First-principles data

[r2SCAN+rVV10] clean Ru(0001) surface, reaction [C5HF6O2]* + RuO4 → [C5HF6O2]O2RuO2* at a full inhibitor layer of hexafluoroacetylacetone (enol) (bound by Hhfac → C5HO2F6* + ½ H2; 2.5 per nm²), 1.57 nm² of surface per supercell: shorter of the two C-O distances involved in the reaction at the transition state = 1.47 Å, max of the two reacting C-O distances at the TS = 2.40 Å